1. V_O defect in the vicinity of the interface between Al$_2$O$_3$ and the Ga-terminated (001) surface of GaAs, 0.1 Å into the amorphous Al2O3 from interface 2, the lower cation-terminated (001) face of GaAs against Al2O3, at a site bonded to 1 Al + 2 Ga: hybrid DFT (HSE06) (remark: one site in one model; shallow levels aren't counted; a lower structure may be missing) stable charge with the Fermi level at the VBM of GaAs 2 e, stable charge with the Fermi level at the CBM of GaAs 0.00 e